Simulation summary

| Formula | Symmetry | System | Theory | Remark | Result |
|---|---|---|---|---|---|
| Pb6C5Ge | Cm | - | GGA-PBE | - | mean distance from the Pb site to its first shell of neighbours 2.350 Å |
| Nb2Mo2Se5S | Pm | +0.8% biaxial strain in the (001) plane | PET-OMAD-S (machine-learned potential) | - | energy relative to the unstrained cell 0.960 meV/atom; mean in-plane stress, positive in tension 1.037 GPa |
| SrHf7 | Pmm2 | - | GGA-PBE | - | volume 24 Å³ per atom |
| AgInPCl | P3m1 | (10-10) plane strained biaxially by +3% | PET-OMAD-S+D3(BJ) (machine-learned potential) | without LO-TO splitting | top optical phonon 339 cm⁻¹ |
| PbSb2Te4 | R-3m | +4.5% biaxial strain in (0001), no Poisson relaxation | PBEsol0 | - | calculated smallest direct gap 1.142 eV |
| MgCuO2 | P-6m2 | (0001) plane strained biaxially by +2% | PBEsol+U | - | volume 11 Å³ per atom |
| CrSBr | - | sheet, +2.4% uniaxial strain in its plane, at right angles to a shortest lattice vector | r²SCAN | - | largest spin moment on one atom 3.072 μB; energy relative to the unstrained cell 5.094 meV/atom; uniaxial stress, positive in tension 2.394 N/m |
| ScInN2 | C2/m | - | TPSS | - | calculated band gap 1.3 eV |
| ZrSiGe2 | P-4m2 | - | GGA-PBEsol | - | density 4.504 g/cm³; mean distance to the nearest neighbour 2.465 Å; lattice constant a 3.909 Å; lattice constant c 6.381 Å; mean distance from the Zr site to its 4 nearest neighbours 2.654 Å |
| rock-salt MgO | - | - | rSCAN | - | mean electron mass 0.35 electron masses |
| HfSi3O8 | P3m1 | cell parameters taken from GeSi3O8 | GGA-PBEsol | doubtful | hole mass (harmonic mean over directions) 1.623 m_e |
| ScB5N6 | R32 | - | PBE+D3(BJ) | - | density 2.667 g/cm³; mean distance to the nearest neighbour 1.508 Å; lattice constant a 4.624 Å; lattice constant c 18.47 Å; mean distance from the Sc site to its 3 nearest neighbours 1.950 Å |